| formula | symmetry | theory | result | measured |
|---|---|---|---|---|
| La3EuO4Se2 | Pm | r2SCAN | mass density 6.46 g/cm3; energy relative to competing phases 13 meV atom⁻¹; atomisation energy per atom 6.27 eV per atom; DOS at E_F 0.52 per eV per atom | - |
| monoclinic KClO3 | - | r2SCAN | mass density 2.39 g/cm3; energy relative to competing phases 105 meV atom⁻¹; atomisation energy per atom 2.94 eV per atom | density 2.338 g/cm³ (monoclinic, 293 K) |
| Gd-Ga-Al compound GdGaAl | Imm2 | r2SCAN | mass density 6.74 g/cm3; energy relative to competing phases 37 meV atom⁻¹; atomisation energy per atom 4.10 eV per atom; DOS at E_F 0.47 per eV per atom | - |
| Ca2Er6P7 (calcium erbium phosphide) | Fm-3m | r2SCAN | mass density 6.03 g/cm3; energy relative to competing phases 196 meV atom⁻¹; DOS at E_F 0.14 per eV per atom | - |